Computed values

With r²SCAN+U+rVV10, we obtain for KCoScCl6 (space group C2) an average spin moment per Co atom including induced moments of 3 μ_B.
Calculations on C16H19BrO3S (space group P-1) with r²SCAN+rVV10 yield a hole mass along the b-axis of 1.2 m_e and an a-axis hole effective mass of 32 m_e.
Calculations on Sr2Mg3Au4Al (space group P-4m2) with r2SCAN yield a ρλ product along the least favorable axis of 28.0 ×10⁻¹⁶ Ω m².
Calculations on V2MoB6 (space group P6/mmm) with r2SCAN yield an absorption cross section per unit volume of a small sphere in water from 400 to 700 nm of 18 μm²/μm³ and an absorption cross section per unit volume of a small sphere in water from 700 to 1350 nm of 2.7 μm²/μm³.
With r2SCAN, we obtain for LaPdIn6 (space group P4/mmm) a bare plasma frequency ωpl of 4.35 eV, an rms band velocity at the Fermi level of 7.64 ×10⁵ m/s, a resistivity–mean free path product (ρλ) of 21.4 ×10⁻¹⁶ Ω m², a lowest free-carrier plasma energy of 3.36 eV, a maximum plasma frequency of 4.77 eV and a resistivity × MFP along the best axis of 18.4 ×10⁻¹⁶ Ω m².
Calculations on Sr6PtAs2N (space group P2_1/c) with r²SCAN+rVV10 shifted to the HSE06 gap yield a calculated excess of the optical onset over the energy gap of 0.16 eV, a lowest photon energy with direct absorption coefficient α_dir ≥ 10 μm⁻¹ of 0.92 eV, a direct absorption coefficient at 589 nm of 22 per μm and a theoretical maximum power conversion efficiency of a 0.5 μm thick solar cell from direct absorption of 2.3 %.
Calculations on Y6P2SeS3 (space group C2/m) with r2SCAN yield a DOS at the Fermi level of 0.31 per eV per atom.
Calculations on LaMgPdGa2 (space group Imm2) with r2SCAN yield a hyperbolic window width of 0.00 eV and a ⟨ε2^inter⟩ (800–2500 nm) of 35.
With r2SCAN, we obtain for γ-uranyl oxide (space group I4_1/amd) an n-type DOS effective mass of 12 m_e, a Nc at 300 K of 1e+21 cm⁻³, an energy offset of the second conduction band from the first of 0.00 eV, a hole effective mass of 16 m_e, a valence-band density-of-states effective mass of 15 m_e and an effective valence band density of states (300 K) of 1.5e+21 cm⁻³.
With r2SCAN, we obtain for Zr (space group P63/mmc) an Im ε_inter at ħω = 3 eV of 15 and an Im ε_inter at ħω = 5 eV of 7.4.
Calculations on La2NiGaO6 (space group P2_1/c) with r²SCAN+U yield a width of the fully spin-polarized energy window below the VBM of 0.82 eV and an absolute difference between majority- and minority-spin CBM energies of 1.55 eV.
With r2SCAN, we obtain for HfNb5 (space group Cmmm) a real part of the dielectric function at 633 nm of -6.7 and an imaginary dielectric function ε2(633 nm) of 14.
Calculations on Li3Cd2AuO6 (space group C2/m) with r²SCAN with spin–orbit coupling yield a valence-band spin splitting Δv of 0.00 meV, a spin-splitting coefficient αVB of 0.00 eV Å, a CB spin splitting of 0.00 meV and a conduction-band spin-splitting coefficient α of 0.00 eV Å.
Calculations on Ti6IrCu (space group I4/mmm) with r2SCAN yield a bare plasma frequency ωpl of 2.98 eV, an rms band velocity at the Fermi level of 2.28 ×10⁵ m/s, a resistivity–mean free path product (ρλ) of 13.9 ×10⁻¹⁶ Ω m², a lowest free-carrier plasma energy of 2.61 eV, a maximum plasma frequency of 3.14 eV and a resistivity × MFP along the best axis of 12.7 ×10⁻¹⁶ Ω m².
Calculations on LaCo4B (space group P6/mmm) with r2SCAN yield an average Bader volume of La of 18.8 Å³, an average Bader volume of Co of 12.7 Å³ and an average Bader volume of B of 8.5 Å³.
Calculations on GdAgTe2 (space group P-42_1m) with r²SCAN+rVV10 yield an energy separation to the next valence band of the same spin of 0.18 eV.
Calculations on Cs3CdI5 (space group Pnma) with HSE06 yield a calculated minimum direct energy gap of 3.90 eV, a calculated energy gap including spin-orbit interaction of 3.63 eV and a calculated minimum direct band gap with spin-orbit coupling of 3.63 eV.
With r2SCAN, we obtain for Mg2Pt9Zn (space group P4/mmm) an enthalpy of formation of -0.54 eV/atom.
With r²SCAN+rVV10, we obtain for C6H5N3O3 (space group P2_1/c) an effective mass of electrons of 12.00 m_e.
With r²SCAN+rVV10, we obtain for KNp2Se6 (space group Immm) a smallest selenium–selenium separation d_min of 2.37 Å, a nearest-neighbour Np–Se distance of 2.90 Å and a nearest-neighbour K–Se distance of 3.40 Å.
Calculations on BaFe2O(BO3)2 (space group R32) with HSE06 yield a max. abs. magnetic moment per Fe atom (within atomic spheres) of 3.72 μ_B.
With HSE06, we obtain for AlOCl (space group Pmmn) a calculated band-gap energy of 7.42 eV.
Calculations on Mg4NiRh5 (space group P4/mmm) with r2SCAN yield an average QTAIM charge of Mg of 1.58 e, an average QTAIM charge of Ni of 0.24 e and an average QTAIM charge of Rh of -1.31 e.
Calculations on Ho5Si3C (space group P63/mcm) with r2SCAN yield an enthalpy of formation of -0.74 eV/atom.